Q: What does r²SCAN give for Ga3Ru6Mn6Ge (space group R-3m, no. 166)?
A: The largest spin moment within a sphere is 3.49 μB.

Q: What does r²SCAN give for Sr2CdZnO2Se2 (space group P3m1)?
A: The electron density of states mass is 0.23 m_e, the effective density of conduction states at 300 K is 2.7e+18 per cm³, the distance to the next conduction band is 0.72 eV, the hole mass is 1.0 m_e, the hole density of states mass is 2.3 m_e and the effective density of valence states at 300 K is 8.9e+19 per cm³.

Q: What does r²SCAN give for PtAg2F8 (space group C2/m, no. 12)?
A: The mean spins with what they induce (Ag) is 1 μB.

Q: What does r²SCAN give for TiLaP2 (space group R-3m, no. 166)?
A: The volume is 20.7 Å³/atom.

Task: estimate the r²SCAN+rVV10 result for BeTbCsSe3 (space group Cmcm, no. 63).
Answer: volume 28.7 Å³/atom

Task: estimate the r²SCAN result for Al2Mg2Ba (space group I4/mmm, no. 139).
Answer: absorption of a small sphere in water (400 to 700 nm) 18 μm²/μm³ and absorption of a small sphere in water (700 to 1350 nm) 6.7 μm²/μm³

Task: estimate the r²SCAN result for Rb4CdNp3O12 (space group Im-3m).
Answer: volume 15.8 Å³/atom

Q: What does r²SCAN give for Sn3TiBa4Si12O36 (space group P312, no. 149)?
A: The electrons per atom (filled shells, Ba 5p) is 5.9, the band centre from the valence band top (filled shells, Ba 5p) is -10.37 eV, the electrons per atom (filled shells, Ti 3d) is 1.9, the band centre from the valence band top (filled shells, Ti 3d) is -3.28 eV, the electrons per atom (filled shells, Sn 5s) is 0.6 and the band centre from the valence band top (filled shells, Sn 5s) is -7.12 eV.